HfMnRhCo (F4̄3m) by r²SCAN -> mean atomic volume 14.9 Å³ per atom
LiSbSe₂ (R3̄m) by PBEsol (remark: without LO-TO splitting) -> top zone-centre optical mode 246 1/cm
NiTl₂F₆ (P3̄m1), lattice fixed to that of PdTl₂F₆ by LAK -> computed electronic band gap 1.61 eV
In₂S₂Te (R3m) by LDA -> density of states within about 0.2 eV of the Fermi energy 0.255 states/eV per atom